Computed values

Calculations on Tl4BiSb3 (I4/mmm) with HSE06+D3(BJ) yield a calculated bandgap of 0.00 eV.

With hybrid DFT (HSE06), we obtain for the molybdenum tungsten sulfide Mo$_3$WS$_{12}$ (P1) (remark: doubtful: it relaxed to a cell whose proportions differ from the given one's by over 8%) a calculated bandgap of 1.89 eV.